Computed values

[DFT (LDA)] TaMoS2Se2 (P-6m2) (remark: doubtful): electronic DOS in a window of about ±0.4 eV centered on the Fermi energy = 0.396 states/eV per atom
[DFT-r2SCAN] CSi3 (P3m1) (remark: doubtful): electronic DOS in a window of about ±0.4 eV centered on the Fermi energy = 0.122 states/eV per atom
[DFT (LDA)] NbVO4 (Imm2): electronic DOS in a window of about ±0.4 eV centered on the Fermi energy = 0.375 states/eV per atom, spin polarization ratio near the Fermi energy = 56.11 %, highest spin magnetic moment among all atomic sites = 1.457 μB
[WC] WMo (Pmmm), Zr substituting for W (next to 4 Mo and 4 W), 12.5% Zr: electronic DOS in a window of about ±0.4 eV centered on the Fermi energy = 0.507 states/eV per atom
[PW91] TaSiC2 (P3m1), V substituting for Ta (site 1 of 3), 16.7% V: electronic DOS in a window of about ±0.4 eV centered on the Fermi energy = 0.328 states/eV per atom
[DFT-r2SCAN] Cu2NiCo (P4mm), point defect Ir_{Cu} (next to 8 Cu and 4 Ni), (001)-oriented, in-plane biaxial strain of -3.6%, 1 of 18 sites doped: electronic DOS in a window of about ±0.4 eV centered on the Fermi energy = 0.654 states/eV per atom, spin polarization ratio near the Fermi energy = -53.64 %, total spin magnetic moment of the cell = 21.28 μB, highest spin magnetic moment among all atomic sites = 1.938 μB
[DFT-r2SCAN] GaHf2Sb3 (P-4m2), neutral point defect V_{Hf}, supercell size: 24 atoms: electronic DOS in a window of about ±0.4 eV centered on the Fermi energy = 0.400 states/eV per atom
[DFT-PBE] NiPtCo (P3m1), point defect Al_{Pt}, 1/9 substitution: electronic DOS in a window of about ±0.4 eV centered on the Fermi energy = 1.199 states/eV per atom, spin polarization ratio near the Fermi energy = -63.91 %, total spin magnetic moment of the cell = 23.68 μB, highest spin magnetic moment among all atomic sites = 1.871 μB
[DFT-r2SCAN] MoW2TaP4 (Pmm2): electronic DOS in a window of about ±0.4 eV centered on the Fermi energy = 0.381 states/eV per atom
[DFT-r2SCAN] WTaN2 (Pmm2), point defect Hf_{Ta}, 1/8 substitution: electronic DOS in a window of about ±0.4 eV centered on the Fermi energy = 0.351 states/eV per atom
[optB88-vdW+U] SnCuO2, sheet (remark: doubtful): electronic DOS in a window of about ±0.4 eV centered on the Fermi energy = 0.363 states/eV per atom
[rev-vdW-DF2] Zr4Co7Ge6 (Im-3m), Ti substituting for Zr, 1 in 8: electronic DOS in a window of about ±0.4 eV centered on the Fermi energy = 0.573 states/eV per atom